DFT (r2SCAN) predicts that V_O–S complex near the a-Al₂O₃/a-InGaZnO₄ interface (distance from interface 1 into the amorphous Al₂O₃: 2.0 Å) (remark: one site in one model; not checked against measurements) has a detachment energy of sulfur as a free atom, with the charge state staying at +1 of 3.24 eV and a detachment energy of sulfur as a free atom, with the charge state staying at 0 of 4.37 eV.
ωB97M-V//ωB97X-D3(BJ) predicts that the gas-phase reaction Rh(CH₂CHCH₂)(CO)₂ + HI → RhI(CO)₂ + CH₃CHCH₂ (remark: this method missed its lab check on transition metals' reaction enthalpies) has a ΔH_rxn at 298 K of 0.7 kJ/mol, a ΔG_rxn (100 °C, 1 bar) of -15.3 kJ/mol, a ΔG_rxn (200 °C, 1 bar) of -19.3 kJ/mol, a ΔG_rxn (300 °C, 1 bar) of -23.2 kJ/mol and a ΔG_rxn (400 °C, 1 bar) of -26.9 kJ/mol.
r²SCAN+rVV10//rev-vdW-DF2 predicts that the conversion of surface-bound NH₃ to surface-bound NH₂ and one H adatom on Ir(111) with acac preadsorbed at an areal density of 1.9 nm⁻² (1.61 nm² cell, acac: acetylacetonate) (remark: the same calculation in rev-vdW-DF2 missed its lab check on clean surfaces' barriers; the clean surface's cell may differ in width) has a difference in gas-referenced transition-state energy between the covered and clean surfaces (covered − clean) of -0.09 eV.
DD-RSH-CAM gives a zirconium substitutional on indium in ZnInGaO₄ (space group R3m) (remark: a further charge may be stable; this method missed its lab check) a maximum stable charge state, q_max of 1 e and a minimum stable charge state of 0.00 e.
r²SCAN+rVV10//rev-vdW-DF2 gives the reaction Si2H6* → SiH3SiH2* + H* on Ru(0001) precovered with 1.9 acac per nm² (1.59 nm² cell, acac: acetylacetonate) (remark: the same calculation in rev-vdW-DF2 missed its lab check on clean surfaces' barriers; an adsorbate has partly split; an adsorbed state may be short-lived) a reverse activation barrier from the separately adsorbed products of 0.18 eV.
DFT (PBEsol) gives substitutional Ti_Al in the a-Al₂O₃-based stack between TiN(001) electrodes, O excess 5.2 nm⁻² (mixed N/O site (1 N, 5 O), 2.2 Å from the electrode's outermost plane at interface 1, 8.6×10¹³ cm⁻²) (remark: one site in one model) an electron transfer to the electrode from the defect (QTAIM/Bader), number of electrons of 0.25 and a net atomic charge of Ti from Bader analysis of 2.18 e.
r²SCAN+rVV10 predicts that a free-standing (100) film of 2 cation layers cut from polar orthorhombic (Pca21) ZrO2 (polar axis c, with 2 H2O taken up on each face per 26 Å² cell) (remark: not checked against measurements) has an interlayer relaxation between cation layers 1 and 2 relative to the bulk (numbered from the surface, averaged over both faces) of 1.9 %.
ωB97M(2)//PBE0-D3(BJ) predicts that the gas-phase reaction Pt(CH3)2(CO)2 → Pt(CO)2 + C2H6 (remark: not checked against measurements) has an enthalpy of reaction at 298 K of 1.0 kJ/mol.
ωB97X-D3(BJ) gives gaseous AlHPh (name: hydrido(phenyl)aluminium) a ZPVE of 2.645 eV.
rev-vdW-DF2 gives the reaction Al(C2H5)2* → Al(C2H5)* + C2H5* on Al/Co-terminated CoAl(110) (remark: this method missed its lab check) an E_a from the adsorbed reactant of 0.01 eV.
DFT (r2SCAN) predicts that an O atom (neighbours Zn at 1.95 Å (which has 4 O), In at 2.17 Å (5 O), In at 2.23 Å (6 O), In at 2.23 Å (4 O); 3.13 Å from the defect) at an O vacancy holding one H (charge 0; as H on metal; the missing O was bonded to 2 In and 1 Zn; nearest metals Zn at 1.8 Å, In at 2.1 Å, In at 2.4 Å, Zn at 2.9 Å and Ga at 3.6 Å) in amorphous In-Ga-Zn oxide (In:Ga:Zn = 2:1:2) (remark: a learned potential made the glass; this form is never the stable one in HSE06) has a s-channel spin population in the atom's projector augmented-wave sphere of 0.005 electrons and a p-projected spin density integrated over the atomic PAW sphere of 0.061 electrons.
HSE06-D3(BJ)//r²SCAN+rVV10 gives the reaction BH3(g) → BH2* + H* (dissociative adsorption) at the two atoms of one dimer (bare Ge and bare Ge) on clean Ge(001)-2×1, strained by −3.0% in its plane (2.41 nm² cell) (remark: not checked against measurements) an adsorption energy before reaction (negative if bound) of -1.42 eV.
r²SCAN+rVV10 gives the reaction O-H* + Hf(MeCp)2Me(OMe) → O-Hf(MeCp)2(OMe)* + CH4 (first ligand exchange) on hydroxylated α-Al2O3(0001), with 15.3 bridging OH per nm² (1.37 nm² cell) a Bader charge on the reacting H atom in the transition state of 0.42 e, a Bader charge on the reacting Hf atom in the transition state of 2.39 e and a Bader charge on the reacting C atom in the transition state of -0.41 e.
LAK on r²SCAN geometries gives an In atom (bonded to 6 O at 2.13 to 2.47 Å) in amorphous indium gallium zinc oxide with an atomic ratio of In:Ga:Zn = 5:1:3 (defect-free, melt-quenched sample 4) (remark: such values missed their lab check, which had only other elements; a learned potential made the glass) a ¹¹⁵In NMR quadrupolar coupling parameter C_Q of 226 MHz.
optB88-vdW//PBE0-D3(BJ) gives the gas-phase reaction CH2CCHCCH → CHCCHCCH + H (remark: not checked against measurements) an enthalpy of reaction at 298 K of 350.8 kJ/mol.
LDA on r²SCAN+rVV10 geometries predicts that a free-standing (110) film of 4 cation layers cut from rutile (P42/mnm) TiO2 (2×1 cell, with 2 × (O replaced by NH) on each face per 38 Å² cell) (remark: not checked against measurements; these methods wrongly put other TiO2 phases below rutile) has an energy relative to the bulk rutile (P42/mnm) phase and free NH3 and H2O at 0 K of 462.7 meV per cation.
r²SCAN-D4//ωB97X-D3(BJ) predicts that the product complex (PC) for the abstraction ZrF₄(g) + SiH₃(g) → ZrF₃(g) + SiH₃F(g) (S = 1/2) (remark: not checked against measurements) has an enthalpy change from the free reactants at 298 K of 5.9 kJ/mol.
PW6B95-D3(BJ)//ωB97X-D3(BJ) gives the gas-phase formation of BHCl₂ and SiH₃SiH₂Cl from BCl₃ and Si₂H₆ via ligand exchange (remark: not checked against measurements) a ΔH_rxn at 298 K of -12.1 kJ/mol.
RPBE gives interstitial O segregated to the (112)[11̄0] STGB of the θ phase CuAl₂ (solute coverage of one atom per 0.83 nm²) (remark: not checked against measurements) an energy of the solute at its most stable segregation site minus that at an interstitial site in bulk CuAl₂ of -0.23 eV.
DFT (r2SCAN) gives the Ni-for-Al substitution at the coincidence-type interphase boundary between (110)-oriented NiAl and (0001)-oriented Ru (most stable site, one antisite atom per 0.93 nm², matched at 8:15 surface cells, rotated by 30°, Ru strained by -0.2% and -2.2%) (remark: an idealized interface, with no sites tried inside the Ru) a nearest-neighbour Ni-Ni distance of the antisite atom of 2.50 Å, a smallest Ni-Al interatomic spacing involving the antisite atom of 2.56 Å, a Bader charge on the Ni antisite atom of -0.37 e and a volume of the Voronoi cell centred on the Ni antisite atom of 11.8 Å^3.
ωB97M-V with measured sublimation enthalpies and rev-vdW-DF2's formation energy of the solid predicts that the reaction Ir(C2H4)2Cp(g) + Al(CH3)3(g) → IrAl(s) + CpH(g) + 2 C2H4(g) + 2/3 C2H2(g) + 5/3 CH4(g) (remark: this method missed its lab check) has a 298 K reaction enthalpy of -0.70 eV.
ωB97M-V//ωB97X-D3(BJ) predicts that the gas-phase dissociation Rh(MeCp)(CO)2⁺ → Rh(MeCp)(CO)⁺ + CO (remark: not checked against measurements; far from the other functionals) has a dissociation energy D_0 of 1.58 eV.
ωB97M-V//ωB97X-D3(BJ) predicts that the gas-phase dissociative electron attachment e⁻ + MoO2Cl2(NMe3) → MoO2Cl2⁻ + NMe3 (remark: not checked against measurements) has a thermochemical threshold E_th(0 K) of -1.89 eV.
RPBE//rev-vdW-DF2 predicts that the elementary step CHC* → C2* + H* on β-Mo₂N(001) (Mo/N termination) (remark: not checked against measurements) has an energy change of the surface reaction, each species adsorbed on its own of 0.23 eV.